A surface Al atom (bonded to 3 O, and to Cl of the adsorbate; 0.6 Å above the adsorbate-free surface's top heavy atom) beside reacted HCl (split into Cl (on Al) and H (on O)) on clean α-Al2O3(0001) surface (θ = 0.73 nm⁻²) was studied in r²SCAN ΔSCF on r²SCAN+rVV10 geometries (remark: its lab check passed, but had no case like this; other products may be lower), where its core-level Al 2p3/2 binding-energy shift (relative to the substrate's own line) equals 0.01 eV, its initial-state part of the Al 2p3/2 shift (relative to the substrate's own line) equals -0.37 eV and its final-state (screening) part of the Al 2p3/2 shift (relative to the substrate's own line) equals 0.38 eV.